DFT results

1. hydroxylated monoclinic ZrO2(001), with 7.5 bridging OH per nm², C atom (in C12H29N3Ta; bonded to N and 3 C) of the adsorbed product of the step O-H* + Ta(NtBu)(NEt2)3 → O-Ta(NtBu)(NEt2)2* + HNEt2, coverage 0.93 per nm²: PBEsol ΔSCF on r2SCAN+rVV10 geometries (remark: not checked against measurements; the product may have lower forms) core-level C 1s binding-energy shift (relative to C bonded to N and 3 C in gaseous Ta(NtBu)(NEt2)3) -0.32 eV
2. α-cristobalite SiO2(101) surface with 4.9 single silanol groups per nm², C atom (in C13H17HfO; bonded to 3 H and C; one of 2 alike) of the adsorbed product of the step O-H* + Hf(MeCp)2Me(OMe) → O-Hf(MeCp)2(OMe)* + CH4, coverage 0.61 per nm²: r2SCAN ΔSCF on r2SCAN+rVV10 geometries (remark: not checked against measurements; the product may have lower forms) core-level C 1s binding-energy shift (relative to C bonded to 3 H and C in gaseous Hf(MeCp)2Me(OMe)) -0.24 eV, initial-state part of the C 1s shift (relative to C bonded to 3 H and C in gaseous Hf(MeCp)2Me(OMe)) 0.40 eV
3. pristine (0001) facet of α-phase Al2O3, C atom (bonded to 3 H and B; C-B 1.61 Å) of intact adsorbed BMe3, coverage 0.73 per nm²: PBEsol ΔSCF on r2SCAN+rVV10 geometries (remark: not checked against measurements) core-level C 1s binding-energy shift (relative to C bonded to 3 H and B in gaseous BMe3) -0.72 eV
4. OH-terminated anatase TiO2(001) (4.7 terminal OH nm⁻²), C atom (in C4H11O3Ti; bonded to 2 H, O and C; one of 2 alike) of the adsorbed product of the step O-Ti(OEt)3* + H2O → O-Ti(OH)(OEt)2* + EtOH (earlier: Ti(OEt)4 monomer binds at O-H and loses OEt as EtOH), coverage 0.78 per nm²: r2SCAN ΔSCF on r2SCAN+rVV10 geometries (remark: not checked against measurements; the real surface's full reconstruction is left out; the product may have lower forms) core-level C 1s binding-energy shift (relative to C bonded to 2 H, O and C in gaseous Ti(OEt)4) -0.29 eV, initial-state part of the C 1s shift (relative to C bonded to 2 H, O and C in gaseous Ti(OEt)4) 0.68 eV, final-state (screening) part of the C 1s shift (relative to C bonded to 2 H, O and C in gaseous Ti(OEt)4) -0.97 eV
5. hydroxylated monoclinic HfO2(-111) surface (2.3 terminal OH/nm², 2.3 bridging OH/nm²), C atom (bonded to 3 H and Si; C-Si 1.87 Å) of intact adsorbed SiMe2Cl2, coverage 0.76 per nm²: r2SCAN ΔSCF on r2SCAN+rVV10 geometries (remark: not checked against measurements; partly dissociated, with a bond stretched by over 18%; at best metastable, as a reacted form is lower) core-level C 1s binding-energy shift (relative to C bonded to 3 H and Si in gaseous SiMe2Cl2) -1.22 eV, initial-state part of the C 1s shift (relative to C bonded to 3 H and Si in gaseous SiMe2Cl2) 0.10 eV, final-state (screening) part of the C 1s shift (relative to C bonded to 3 H and Si in gaseous SiMe2Cl2) -1.32 eV
6. fluorinated wurtzite ZnO(10-10), with 11.9 F per nm², C atom (in C2H6Al; bonded to 3 H and Al) of reacted AlMe2Cl (split into C2H6Al (on F, O and Zn) and Cl (on Zn)), coverage 0.75 per nm²: PBEsol ΔSCF on r2SCAN+rVV10 geometries (remark: not checked against measurements; the surface is metastable, as it has a lower form; other products may be lower) core-level C 1s binding-energy shift (relative to C bonded to 3 H and Al in gaseous AlMe2Cl) -0.98 eV
7. SiO2 on the polar faces of 4H-SiC, C atom (bonded to 4 Si at 1.86 to 1.91 Å; 3.1 Å from the defect's centre; 3.8 Å into the 4H-SiC from the interface at the Si face (0001) of 4H-SiC) at a C vacancy (charge +2; 6.4 Å into the 4H-SiC from the interface at the Si face (0001) of 4H-SiC) in a stack: HSE06 ΔSCF (remark: atoms' shifts narrowly missed their lab check; one small model of the interface) core-level C 1s binding-energy shift (relative to the mean line inside the 4H-SiC without the defect) 0.94 eV
8. H-terminated Ge(100)-(2×1) (one H per dimer atom), C atom (in C2H5; bonded to 2 H and C, and to Ge of the surface) of the adsorbed product of the step Ge-H* + ZnEt2 → Ge-Et* + ZnHEt, coverage 0.78 per nm²: PBEsol ΔSCF on r2SCAN+rVV10 geometries (remark: not checked against measurements; the product may have lower forms) core-level C 1s binding-energy shift (relative to C bonded to 3 H and C in gaseous ZnEt2) -1.63 eV
9. bare Al(111) surface, C atom (in C5H5; bonded to H and 2 C; one of 4 alike) of the adsorbed product of the step RuCp2 → Ru(C5H5)* + C5H5*, coverage 0.91 per nm²: RPBE ΔSCF on r2SCAN+rVV10 geometries (remark: not checked against measurements; the product may have lower forms) core-level C 1s binding-energy shift (relative to C bonded to H, 2 C and Ru in gaseous RuCp2, after adding the adsorbate-free surface's work function) -1.91 eV
10. rutile SnO2(110) hydroxylated to 4.7 terminal OH and 4.7 bridging OH per nm², C atom (in C2H6GaO; bonded to 2 H, C and Ga) of the adsorbed product of the step O-GaEt2* + H2O → O-GaEt(OH)* + C2H6 (earlier: GaEt3 binds at O-H and loses Et as C2H6), coverage 0.78 per nm²: r2SCAN ΔSCF on r2SCAN+rVV10 geometries (remark: not checked against measurements; the product may have lower forms) core-level C 1s binding-energy shift (relative to C bonded to 2 H, C and Ga in gaseous GaEt3) -0.20 eV, initial-state part of the C 1s shift (relative to C bonded to 2 H, C and Ga in gaseous GaEt3) 0.69 eV, final-state (screening) part of the C 1s shift (relative to C bonded to 2 H, C and Ga in gaseous GaEt3) -0.89 eV
11. (2×2) phase of fcc-site O on Ir(111) at 1/4 ML coverage, C atom (bonded to 3 H and C) of intact adsorbed EtCOOH, coverage 0.98 per nm²: PBEsol ΔSCF on r2SCAN+rVV10 geometries (remark: not checked against measurements; at best metastable, as a reacted form is lower; the hole is probably overscreened in this small cell) core-level C 1s binding-energy shift (relative to C bonded to 3 H and C in gaseous EtCOOH, after adding the adsorbate-free surface's work function) -0.46 eV
12. Ru(0001), with a quarter layer of O in hcp hollows (2×2), C atom (bonded to 4 C; one of 2 alike) of intact adsorbed 2,2,6,6-tetramethyl-3,5-heptanedione (enol), coverage 0.57 per nm²: PBEsol ΔSCF on r2SCAN+rVV10 geometries (remark: not checked against measurements) core-level C 1s binding-energy shift (relative to C bonded to 4 C in gaseous Hthd, a mean over 2 such atoms, after adding the adsorbate-free surface's work function) -0.14 eV
13. pristine (0001) facet of β-phase Si3N4, C atom (bonded to 3 H and Si, and to Si of the surface) of intact adsorbed SiMe4, coverage 0.67 per nm²: PBEsol ΔSCF on r2SCAN+rVV10 geometries (remark: not checked against measurements; the surface is metastable, as it has a lower form; at best metastable, as a reacted form is lower) core-level C 1s binding-energy shift (relative to C bonded to 3 H and Si in gaseous SiMe4) 0.60 eV